{"formula": "RhCo2Pt", "case": "(100) film, about 7 Å thick", "xc": "HISS", "net magnetization [μB per atom]": 1.52}
{"formula": "Sc2Zr2BiAs", "sg": "No. 107", "xc": "r2SCAN+SOC", "near-Fermi-level density of states (DOS, window half-width ≈ 0.4 eV) [states/eV per atom]": 0.831}
{"formula": "Hf3VN", "sg": "Cmcm", "xc": "PBEsol", "volume per atom [Å³/atom]": 16.1}
{"formula": "Ta3Mn", "sg": "No. 123", "case": "(110) facet, 4.4 Å film", "xc": "HSE06", "remark": "doubtful: it includes the strain energy of another functional's geometry", "surface energy σ [J m⁻²]": 2.99}
{"formula": "Sc2AlSi2", "sg": "No. 71", "case": "neutral silicon vacancy defect, 40-atom cell, from the pure elements", "xc": "optB88-vdW", "remark": "doubtful: it includes the strain energy of another functional's geometry", "energy of formation [eV]": 1.67}
{"formula": "La3Y5Ge3Se5", "sg": "No. 8", "xc": "PBEsol", "average nearest-neighbor distance around La (CN = 6) [Å]": 2.967, "average nearest-neighbor distance around Y (CN = 6) [Å]": 2.936}
{"formula": "Al2C", "sg": "No. 164", "xc": "OFR2", "near-Fermi-level density of states (DOS, window half-width ≈ 0.2 eV) [states/eV per atom]": 0.145}
{"formula": "AlBAs2", "sg": "No. 160", "case": "neutral aluminum vacancy defect (site 2 of 2), 72-atom cell, from the pure elements", "xc": "r2SCAN", "remark": "doubtful", "energy of formation [eV]": 1.86}
{"formula": "Ta5Ru", "sg": "No. 12", "xc": "OFR2", "near-Fermi-level density of states (DOS, window half-width ≈ 0.2 eV) [states/eV per atom]": 0.706}
{"formula": "CaPd2Au4", "sg": "No. 139", "xc": "vdW-DF2", "near-Fermi-level density of states (DOS, window half-width ≈ 0.4 eV) [states/eV per atom]": 0.340}
{"formula": "Mg4ScRh5", "sg": "No. 123", "case": "(110) facet, 4.4 Å film", "xc": "HSE06", "WF [eV]": 3.87}
{"formula": "HfSSe", "sg": "No. 8", "xc": "HSE06+D3", "a [Å]": 13.92, "b-axis length [Å]": 3.676, "cell parameter along the c axis [Å]": 8.957, "density [g/cm³]": 6.601, "average nearest-neighbor distance ⟨d_NN⟩ [Å]": 2.566, "conventional unit-cell parameter β [deg]": 107.6}
{"formula": "Ti4CuNi", "sg": "No. 123", "xc": "BEEF-vdW", "volume per atom [Å³/atom]": 15.2}
{"formula": "Sr2N2I", "sg": "C2/c", "case": "O substituting for N, 1 in 12", "xc": "PBEsol", "near-Fermi-level density of states (DOS, window half-width ≈ 0.4 eV) [states/eV per atom]": 0.364}
{"formula": "ZrBr2I2", "sg": "No. 2", "case": "neutral copper at an interstitial site, 30-atom cell", "xc": "PBE0", "computed highest occupied to lowest unoccupied eigenvalue gap [eV]": 1.763, "net spin magnetization integrated over the cell [μB]": 1, "highest spin magnetic moment among all atomic sites [μB]": 0.328}
{"formula": "HfTa2Ge2", "sg": "P4/mbm", "case": "(101) surface, 12.5 Å film", "xc": "HSE06", "remark": "doubtful: it includes the strain energy of another functional's geometry", "surface energy σ [J m⁻²]": 2.46}
{"formula": "Sn6Ge14As", "sg": "No. 1", "case": "far pair", "xc": "HSE06", "remark": "doubtful: it includes the strain energy of another functional's geometry", "pair interaction energy (negative = attractive) [eV]": 0.337}
{"formula": "InGa5P2As4", "sg": "No. 8", "case": "neutral gallium vacancy defect (site 4 of 5), 36-atom cell, from the pure elements", "xc": "r2SCAN+D3(BJ)", "remark": "doubtful: it includes the strain energy of another functional's geometry", "energy of formation [eV]": 3.91}
{"formula": "In6N3PAs2", "sg": "No. 8", "case": "carbon substitutional on nitrogen (site 2 of 3), 1 in 9", "xc": "LDA", "remark": "doubtful: it includes the strain energy of another functional's geometry", "substitution energy [eV]": 2.48}
{"formula": "Nb4AlSiC2", "sg": "No. 187", "case": "indium substitutional on silicon, 1 in 4", "xc": "r2SCAN+SOC", "substitution energy [eV]": 1.11}
{"formula": "SrCa4Mg", "case": "(110) film, about 8 Å thick (on the ordered crystal's own axes), with Cd for the outermost Ca", "xc": "AM05", "WF [eV]": 2.27}
{"formula": "chalcopyrite MgSiAs2", "case": "palladium substitutional on silicon, 1 in 16", "xc": "r2SCAN", "a [Å]": 5.935, "cell parameter along the c axis [Å]": 10.65, "average of the 4 shortest interatomic distances from the doping site [Å]": 2.432, "volumetric strain based on volume per atom [%]": 0.256}
{"formula": "Ca2PtAs2", "sg": "No. 12", "case": "(110) facet, 7.9 Å film", "xc": "r2SCAN", "near-Fermi-level density of states (DOS, window half-width ≈ 0.2 eV) [states/eV per atom]": 0.481}
{"formula": "IrRhGe4", "sg": "No. 141", "case": "(110) facet, 8.3 Å film", "xc": "rVV10", "remark": "doubtful: it includes the strain energy of another functional's geometry", "surface energy σ [J m⁻²]": 1.05}
{"formula": "Sc5RhGa4", "sg": "No. 123", "case": "(110) facet, 4.7 Å film", "xc": "r2SCAN+SOC", "WF [eV]": 3.67}
{"formula": "TiWO3", "sg": "No. 12", "case": "(001) facet, 13.3 Å film", "xc": "LDA", "near-Fermi-level density of states (DOS, window half-width ≈ 0.2 eV) [states/eV per atom]": 0.629}
{"formula": "Zr3MoRu2Si3", "sg": "Amm2", "xc": "rSCAN", "remark": "doubtful: it includes the strain energy of another functional's geometry", "formation enthalpy [eV per atom]": -0.93}
{"formula": "Li4Ge2S5O", "sg": "Cm", "xc": "PBEsol", "volume per atom [Å³/atom]": 17.8}
{"formula": "MgCe", "sg": "No. 221", "case": "(110) facet, 8.0 Å film", "xc": "PBEsol+SOC", "remark": "doubtful", "net magnetization [μB per atom]": 0.52}
{"formula": "Sc4CuC2Sb", "sg": "No. 187", "xc": "r2SCAN+rVV10", "near-Fermi-level density of states (DOS, window half-width ≈ 0.4 eV) [states/eV per atom]": 0.464}
{"formula": "Ti4In5AgAl6", "sg": "No. 69", "xc": "r2SCAN", "volume per atom [Å³/atom]": 17.8}
{"formula": "Ca2Pd6Sb3", "sg": "No. 157", "case": "bismuth substitutional on antimony, 1 in 9", "xc": "PET-OMAD-S (machine-learned potential)", "substitution energy [eV]": 0.76}